DFT results

When P on the Ga site in hexagonal gallium nitride (charge +2) is calculated with HSE06, the on-site force constant of P along the softest direction is 37.5 eV/Å², the middle eigenvalue of the on-site force-constant matrix of P is 38.6 eV/Å² and the largest eigenvalue of the on-site force-constant matrix of P is 38.6 eV/Å².